Simulation summary

r2SCAN gives SrAu2Ge2 (I4/mmm) (remark: without LO-TO splitting) a highest-frequency Γ mode without LO–TO splitting of 217 cm^-1.
HSE06+SOC gives HfZr2Ni4Sb4 (I-42m) a 600 K intrinsic carrier concentration of 5.1e+16 per cm³ and a 900 K intrinsic carrier concentration of 1.5e+18 per cm³.
r²SCAN+U and HSE06 predicts that CeZrF7 (P21) has an ε_inf of 2.16, an ε_ion of 6.31, a refractive index (RI) of 1.47, a n_max − n_min of 0.008, a sub-bandgap reflectance of 0.036 and a clamped-ion polarisability of 10.3 Å³ per formula unit.
r2SCAN predicts that Zn4P6N12Te (I-43m) has a dω/dP of the highest-frequency phonon of 5.8 cm-1/GPa, a γi of the highest-frequency mode of 0.85, a smallest Gruneisen parameter of phonon modes at 50 cm-1 and above of -0.22 and a K of 167 GPa.